Simulation summary

| formula | symmetry | case | method | remark | result |
|---|---|---|---|---|---|
| wurtzite BeO | P63mc | B on Be's site, net spin 0 μB at charge -1 and 1 μB at charge -2 | HSE06 hybrid DFT | it has rearranged away from the named sites; one charge is never the lowest (negative U); such energies were too low in their lab check | vertical defect-to-conduction-band transition energy, initial charge -2 3.37 eV; vertical luminescence energy for valence-band hole capture, initial defect charge -2 6.19 eV |
| orthorhombic hafnium oxide | Pca2₁, #29 | N_O-N_O complex, charge -1, spin 1/2, on the O site with 3 Hf at a mean 2.10 Å and the O site with 4 Hf at a mean 2.18 Å, about C1 symmetry, nucleus: Hf with 6 O at 2.02 to 2.24 Å and 1 N at 2.17 Å, 2.17 Å from the atom with the most spin | DD-PBE0 on HSE06 geometries | this charge is never the stable one; the electron may be partly the host's own; the isotropic part lacks core polarization | isotropic hyperfine coupling constant of ¹⁷⁷Hf -18.4 MHz; dipolar ¹⁷⁷Hf hyperfine coupling constant T (A∥ = a_iso + 2T) -0.67 MHz |
| rock salt AlN with Li on 12.5% of the cation sites and V on 12.5% of the cation sites | - | stress-free, one quasi-random Al36Li6V6N48 cell | r2SCAN+rVV10 | the same calculation in HSE06 missed its lab check | calculated bandgap (counting any defect levels) 0.6 eV |
| gas-phase ligand exchange Ru(Me-amd)2(CO)2 + BCl3 → Ru(Me-amd)Cl(CO)2 + BCl2N(C(CH3)(NCH3))(CH3) | - | Me-amd: N,N'-dimethylacetamidinate | ωB97X-D3(BJ) (ωB97X-V for some structures) | - | change in entropy from reactants to products at 298 K and 1 bar 29.7 J/(mol K); zero-point vibrational energy contribution to the heat of reaction 1.9 kJ/mol |
| diffusion of the pair of substitutional Zn and a vacancy on Al sites along the Σ5 (210)[001] symmetric tilt grain boundary in L12 Al3Sc | - | - | RPBE | not checked against measurements | ΔE_m ([001]) 0.67 eV; ΔE_m ([12̄0]) 0.67 eV; minimum migration barrier over directions, relative to the bulk value -0.27 eV; migration barrier in the easiest direction minus the bulk's, plus the segregation energy -1.26 eV |
| amorphous In-Ga oxide (In:Ga = 1:2) | - | O atom (of those within 4 Å) whose 1s level changes most at an O vacancy holding one H (charge -1; with two electrons trapped on metals) | HSE06 on r2SCAN geometries | such values missed their lab check; a learned potential made the glass; some sites may ionize in a larger cell; some sites aren't minima in HSE06; some sites include a lasting rearrangement of the glass; most sites are probably less stable than at charge +1 | absolute value of C_Q(¹⁷O), averaged over 25 sites 4.77 MHz; lower end of the range of ¹⁷O C_Q magnitudes across 25 sites 1.95 MHz; maximum absolute nuclear quadrupole coupling constant C_Q of oxygen-17 among 25 sites 6.45 MHz; variability (1 SD) in the magnitude of the ¹⁷O QCC (C_Q) across 25 sites 1.30 MHz; ⟨abs(C_Q)⟩ of ¹⁷O over 5 sites bonded to 3 Ga 5.34 MHz; absolute value of C_Q(¹⁷O), averaged over the 6 sites with 2 In + 1 Ga coordination 5.04 MHz |
| free-standing rutile (P42/mnm) GeO₂(101) slab with 6 cation layers | - | (2×1) cell, 6 H₂O(ads)/46 Å² on each side | r2SCAN+rVV10 | not checked against measurements | ECN of cation layer 1 from each surface, averaged over the two sides 6.0; ECN of cation layer 2 from each surface, averaged over the two sides 6.0; ECN of cation layer 3 from each surface, averaged over the two sides 6.0 |
| hydroxylated h-La₂O₃(0001) with 10.0 OH/nm² | - | reaction O-H* + LaCp3 → O-La(C5H5)2* + CpH (first ligand exchange), periodic surface cell, 1.20 nm² | transition-state theory on r2SCAN+rVV10 | this method missed its lab check on barriers; a barrierless path may exist; a higher saddle may lie on the way; the products lie above the transition state | lg(k/s⁻¹), adsorbed state → TS, at 100 °C 4.5; lg(k/s⁻¹), adsorbed state → TS, at 200 °C 6.2; lg(k/s⁻¹), adsorbed state → TS, at 300 °C 7.2; lg(k/s⁻¹), adsorbed state → TS, at 400 °C 8.0 |
| sphalerite-type Zn₀.₆₇Mg₀.₃₃O with Y occupying 12.5% of the cation sublattice and compensating vacancies occupying 6.25% of it | - | zero external stress, random alloy modelled by one Zn₂₃Mg₁₆Y₆O₄₈ SQS | r2SCAN meta-GGA | not checked against measurements | lattice parameter a 4.597 Å |
| monoclinic gallium oxide | - | N_O-Va_Ga complex, CN(Ga site) = 4 O at 1.84 Å on average, CN(O site) = 3 Ga at 1.87 Å on average, total moment 0 μ_B in the +2 charge state and 1 μ_B in the +1 charge state | HISS + one-dimensional multiphonon theory with HSE06 coupling | one charge is never the lowest (negative U); the same atoms are lower as another defect; it has rearranged away from the named sites; from an extrapolated curve; such values missed their lab check badly, and real capture can be far faster | electron capture cross section by direct multiphonon emission at 300 K for the defect in charge state +2 9e-15 cm² |
| outward F migration at the mixed Si/Ti termination of C54-TiSi₂(131) | - | axes a < b < c, the most weakly bound atom of an adsorbed layer of 9.5 F atoms/nm² (7 per cell), with the others left on the surface, from its most stable site up to 2.15 Å deep to that on the surface | r2SCAN+rVV10 on rescaled rev-vdW-DF2 geometries | not checked against measurements; metastable, as a structure with a displaced host atom lies over 1 eV lower; the saddle leads to a state with another adatom moved | overall activation energy (no ZPE) 0.10 eV |
| underdense amorphous InGaZnO₄ of density 5.24 g/cm³ | - | Ga atom (bonded to 4 O; to 5 O without the defect; 1.95 Å from the defect) at an O vacancy (charge +2; the missing O was bonded to 1 In and 2 Ga; nearest metals Ga at 2.0 Å, In at 2.6 Å, Zn at 2.8 Å, Ga at 2.8 Å and Ga at 3.2 Å) | LAK on r2SCAN geometries | such values missed their lab check; a learned potential made the glass; includes a lasting rearrangement of the glass | ⁷¹Ga quadrupolar coupling constant C_Q 9.0 MHz |
| transition state for the oxidative addition reaction MoI₄ + N₂H₄ → Mo(NH₂)₂I₄ in the gas phase | - | 2-step reaction in the singlet state, step 1 | ωB97X-D3(BJ) | spin-contaminated | modulus of the imaginary frequency ω‡ 262 cm-1; overall charge on the first reactant's atoms by Hirshfeld (stockholder) partitioning -0.26 e; absolute net spin population of the first-reactant fragment 0.01 |
| germanium dangling bond with two Si back-bonds and one Ge back-bond near the SiO₂/Si₀.₅Ge₀.₅(001) interface, Si₀.₅Ge₀.₅ relaxed | - | 0.5 Å into the Si0.5Ge0.5 from interface 2, total charge 0, reaction: Ge-H + HF → Ge-F + H2 | r2SCAN+rVV10 | one path at one site in one model; the products have a lower arrangement; not checked against measurements | back-reaction barrier, E_b,rev 1.04 eV; total-energy change from initial to final state 0.42 eV |
| bare AlN(10-10) | - | surface Al atom (bonded to 3 N, and to F of the adsorbate; level with the adsorbate-free surface's top heavy atom; one of 4 alike) beside reacted MoF6 (split into F4Mo (on Al and N) and 2 × F (on Al)), coverage 1.08 per nm² | HSE06 ΔSCF on r2SCAN+rVV10 geometries | its lab check passed, but had no case like this; its calibration, in a metal, may not carry over; other products may be lower | Al 2p3/2 core-level binding energy (CLBE, from the surface's pre-adsorption vacuum level, aligned to one measured peak) 78.01 eV |
| Ta2AlC | P63/mmc | interstitial Cl, most stable site, Cl next to 2 Ta and 3 Al, Cl taken from Cl2 gas | r2SCAN meta-GGA | not checked against measurements | heat of solution without zero-point correction 2.14 eV; zero-point-corrected energy of solution ΔE_sol 2.18 eV |
| sapphire (alumina) | - | C_Al-Ge_Al complex, charge +1, spin 1/2, about C3 symmetry, nucleus: C with 3 O at 1.39 Å, part of the defect and with the most spin | DD-PBE0 on HSE06 geometries | - | ¹³C isotropic hyperfine parameter a_iso 392 MHz; axial component b of the carbon-13 hyperfine tensor (A∥ = a + 2b) 81.1 MHz; ∫(ρ↑ − ρ↓) dV over the atom's Voronoi cell 0.685 electrons |
| 4H-silicon carbide | - | pair made of vanadium on the Si site and a vacant Si site, minimum-energy configuration at every charge state | HSE06 hybrid DFT | the spin is unsure; not checked against measurements | min eig(P_ij), elastic dipole tensor, q = -1, E_F − E_VBM = 0 (positive for expansion) 2.7 eV; elastic dipole tensor, middle principal component, q = -1, E_F at VBM, positive if the defect expands the lattice 7.6 eV; maximum eigenvalue of the elastic dipole tensor P_ij for q = -1 and E_F = E_VBM (positive = expansive) 8.9 eV |
| hydroxylated anatase TiO₂(001), OH_t density = 4.7 nm⁻² (t = terminal) | - | reaction O-H* + SiCl4 → O-SiCl3* + HCl (first ligand exchange), periodic surface cell, 1.28 nm² | HSE06-D3(BJ)//r2SCAN+rVV10 | not checked against measurements | energy of reaction from isolated reactants to isolated products, at the best site identified -0.67 eV |
| As-doped HfS₂ (P3̅m1), 5.56% As_S, 1.7×10²¹ cm⁻³ | - | bulk layered structure, periodically repeated neutral impurities, r2SCAN+rVV10 lattice of the pure host, spin-orbit coupling not included | HSE06 on r2SCAN+rVV10 geometries | not checked against measurements | ΔE_C on doping (host-core aligned) 0.027 eV; remaining spectral weight at the bottom of the conduction band 98 %; fraction of the conduction band edge state on arsenic 1.7 %; spin splitting at the bottom of the conduction band (E_minority − E_majority) 0.041 eV |
| OH-terminated amorphous SiO₂ (4.1 OH nm⁻²) | - | reaction (O)2Si(OEt)2* + H2O → (O)2Si(OH)(OEt)* + EtOH (co-reactant's ligand exchange; following O-H* + Si(OEt)4 → O-Si(OEt)3* + EtOH and then O-H* + O-Si(OEt)3* → (O)2Si(OEt)2* + EtOH; the grafted Si is bonded to two O of the surface), slab area 1.45 nm² per cell | r2SCAN+rVV10 | one patch of a glass that a learned potential made | length of the newly formed Si–O bond in the product 1.60 Å; length of the newly formed H–O bond in the product 0.96 Å |
| m-zirconia | - | Al_Zr-Hf_Zr complex, charge 0, spin 1/2, about C1 symmetry, nucleus: Al with 6 O at 1.85 to 2.11 Å, part of the defect, 2.11 Å from the atom with the most spin | PBEsol on HSE06 geometries | a lower, rearranged state exists; the isotropic part lacks core polarization | isotropic hyperfine parameter a for ²⁷Al -15.6 MHz; b(²⁷Al) = (A_∥ − A_iso)/2 0.51 MHz |
| Ir | Fm-3m | kink in the step along [1-10] on the (110) surface, unreconstructed, from the vicinal (10 11 -2) surface with kinks 10.8 Å apart and terraces 10.1 Å wide, mean over the Ir atoms with 9 neighbours within 3.25 Å | DFT (PBEsol) | - | outward displacement from the bulk position normal to the vicinal surface -0.06 Å; average bond length change relative to bulk -1.5 %; occupied d-band center relative to the Fermi level -3.35 eV |
| fluorinated hexagonal (wurtzite) ZnO(101̄0) with a surface F density of 11.9 nm⁻² | - | Cl atom (in AlCl2; bonded to Al; Cl-Al 2.16 Å) of reacted AlCl3 (split into AlCl2 (on F and O) and Cl (on Zn)), θ = 0.75 nm⁻² | r2SCAN on r2SCAN+rVV10 geometries | the surface is metastable, as it has a lower form; other products may be lower | Bader atomic charge q(Cl) in the electronic ground state -0.77 e; Cl Bader charge (core-hole state, incl. hole charge) 0.01 e; Bader electrons gained by the adsorbate upon core-hole creation (overestimates the charge transfer) 0.17 |